When Na4OI2 (I4/mmm) is calculated with r2SCAN meta-GGA, the ρ is 3.50 g cm⁻³, the ΔE vs. competing phases is -7 meV per atom and the cohesion energy is 2.84 eV per atom.
When Ni2BaGe (Pmmn, #59) is calculated with r2SCAN meta-GGA, the ρ is 6.64 g cm⁻³, the ΔE vs. competing phases is 19 meV per atom, the cohesion energy is 4.20 eV per atom and the N(EF) is 0.48 per eV per atom.
We ran DFT (PBE) on CaLa2Si (Pnma) and found that its ρ is 4.52 g cm⁻³, its ΔE vs. competing phases is 110 meV per atom, its cohesion energy is 4.04 eV per atom and its N(EF) is 1.16 per eV per atom.
When AlLiP2S6 (P-31c, #163) is calculated with r²SCAN+rVV10, the ρ is 2.44 g cm⁻³, the ΔE vs. competing phases is -25 meV per atom and the cohesion energy is 3.87 eV per atom.
When WGa4 (Im-3m) is calculated with r2SCAN meta-GGA, the ρ is 7.70 g cm⁻³, the cohesion energy is 3.96 eV per atom and the N(EF) is 0.045 per eV per atom.
We ran r2SCAN meta-GGA on TmHgPb (P-62m) and found that its ρ is 12.40 g cm⁻³ and its N(EF) is 0.574 per eV per atom.
We ran r²SCAN+D4 on alpha-TiNBr and found that its ρ is 4.25 g cm⁻³.
When krauskopfite (BaSi2O4(OH)2·2H2O) is calculated with r2SCAN meta-GGA, the ρ is 3.11 g cm⁻³, the ΔE vs. competing phases is -5 meV per atom and the cohesion energy is 4.88 eV per atom. Experiment gives it a density of 3.14 g/cm³ (krauskopfite).
We ran r2SCAN meta-GGA on In2HgSe2 (P-6m2, #187) and found that its ρ is 6.04 g cm⁻³, its ΔE vs. competing phases is 38 meV per atom and its cohesion energy is 2.57 eV per atom.
We ran r²SCAN+rVV10 on La2PCl (R-3m, #166) and found that its ρ is 5.36 g cm⁻³, its cohesion energy is 5.34 eV per atom and its N(EF) is 0.456 per eV per atom.
When Ir2PdCdO6 (Cmmm, #65) is calculated with r2SCAN meta-GGA, the ρ is 9.98 g cm⁻³, the ΔE vs. competing phases is 20 meV per atom, the cohesion energy is 4.56 eV per atom and the N(EF) is 0.30 per eV per atom.
When PdCs2P2 (Cmcm, #63) is calculated with r²SCAN+rVV10, the ρ is 4.63 g cm⁻³, the ΔE vs. competing phases is -95 meV per atom and the cohesion energy is 3.29 eV per atom.
When BiIBrCl (Pnma, #62) is calculated with r²SCAN+D4, the ρ is 5.03 g cm⁻³ and the ΔE vs. competing phases is 39 meV per atom.
We ran r2SCAN meta-GGA on NiPa (Cmcm, #63) and found that its ρ is 13.17 g cm⁻³, its ΔE vs. competing phases is -35 meV per atom, its cohesion energy is 5.84 eV per atom and its N(EF) is 1.07 per eV per atom.
When TiPdCa2O6 (P2_1/c, #14) is calculated with r2SCAN meta-GGA, the ρ is 4.87 g cm⁻³, the ΔE vs. competing phases is 20 meV per atom and the cohesion energy is 5.55 eV per atom.
When NbSe2 (P6_3/mmc, #194) is calculated with r2SCAN meta-GGA, the ρ is 5.99 g cm⁻³, the ΔE vs. competing phases is 24 meV per atom, the cohesion energy is 4.81 eV per atom and the N(EF) is 0.58 per eV per atom. In experiments on NbSe2 (hexagonal, P63/mmc), the density is 6.3 g/cm³ (298 K).
We ran r²SCAN+rVV10 on Nb2CsCSe2 (P4/mmm, #123) and found that its ρ is 5.85 g cm⁻³, its ΔE vs. competing phases is 361 meV per atom, its cohesion energy is 5.29 eV per atom and its N(EF) is 0.57 per eV per atom.
When Cu2SrO2 (I4_1/amd, #141) is calculated with r2SCAN meta-GGA, the ρ is 5.61 g cm⁻³, the ΔE vs. competing phases is 29 meV per atom and the cohesion energy is 4.58 eV per atom. Measurements on Cu2SrO2 (I41/amd) find a density of 5.54 g/cm³ (single crystal, X-ray density, X-ray diffraction).
When ThNF (R-3m, #166) is calculated with r²SCAN+D4, the ρ is 9.41 g cm⁻³ and the ΔE vs. competing phases is -120 meV per atom.
We ran r²SCAN+rVV10 on Cs5N3Cl4 (P4/mmm, #123) and found that its ρ is 3.89 g cm⁻³, its ΔE vs. competing phases is 8 meV per atom and its cohesion energy is 3.60 eV per atom.
When CuBa2S2Cl2 (I4/mmm, #139) is calculated with r²SCAN+rVV10, the ρ is 4.40 g cm⁻³, the ΔE vs. competing phases is 38 meV per atom, the cohesion energy is 4.53 eV per atom and the N(EF) is 0.16 per eV per atom.
We ran r2SCAN meta-GGA on Be2PdNi2 (I4/mmm, #139) and found that its ρ is 8.02 g cm⁻³, its cohesion energy is 4.57 eV per atom and its N(EF) is 0.462 per eV per atom.
We ran r²SCAN+D3 on Sb2OF4 (Cm) and found that its ρ is 4.85 g cm⁻³ and its ΔE vs. competing phases is 25 meV per atom.
We ran r2SCAN meta-GGA on Sn2NaKBr6 (R3, #146) and found that its ρ is 3.50 g cm⁻³ and its cohesion energy is 2.89 eV per atom.